Within PBEsol on HSE06 geometries, a missing In atom in cubic In$_2$O$_3$ (charge 0, spin 1/2, on the In site with 6 O at a mean 2.19 Å, about C2 symmetry, nucleus: In with 6 O at 2.07 to 2.28 Å, 4.43 Å from the atom with the most spin, mean of 2 alike) (remark: the isotropic part lacks core polarization) is found to have an isotropic hyperfine coupling constant a$_{iso}$ for ¹¹⁵In of -4.39 MHz and a ¹¹⁵In dipolar hyperfine coupling T (A∥ = A$_{iso}$ + 2T) of 0.14 MHz.

Within r²SCAN ΔSCF, an O atom (neighbours Ga at 1.85 Å (which has 5 O), Zn at 1.88 Å (4 O), In at 2.09 Å (5 O); 2.77 Å from the defect) at an O vacancy holding one H (charge -1; as H on metal; the missing O was bonded to 2 In and 1 Ga; nearest metals Ga at 1.9 Å, In at 2.0 Å, In at 2.2 Å, Zn at 3.3 Å and Zn at 3.4 Å) in underdense amorphous InGaZnO$_4$ of density 4.75 g/cm³ (remark: not checked against measurements; a learned potential made the glass; the structure isn't a minimum in HSE06; metals trap two of the electrons, and in HSE06 such forms are almost never as stable as charge +1; without the cell's charged background, about 0.2 eV higher per unit of positive charge) is found to have an O 1s binding energy relative to the average for oxygen in the defect-free film of -0.64 eV.

the aqueous cleavage of the B-F bond of [BF3-F]⁻ by water (3 further explicit waters, in pure water, direct path with no adduct) was studied in PBE0-D3(BJ)/SMD//B3LYP-D4 (remark: this method missed its lab check), where its free energy of the pre-reaction complex with respect to the isolated reactants at 25 °C equals 19.1 kJ/mol, its transition-state free energy relative to infinitely separated reactants at 25 °C (B–O bond forms as B–F bond breaks) equals 141.5 kJ/mol and its G$_{rel}$ of the product complex (25 °C, reference: infinitely separated reactants) equals 36.6 kJ/mol.

Within optB88-vdW//rev-vdW-DF2, the AlClI$_3$ adsorbate on the Al/Ir-terminated IrAl(110) facet (remark: the same calculation in rev-vdW-DF2 missed its lab check; a bond is so stretched that an adsorbate may be little more than its pieces; some starts fell apart, so it may be short-lived) is found to have a formation energy taking Al(s), HCl(g), HI(g) and H$_2$(g) as the reference states of -7.39 eV.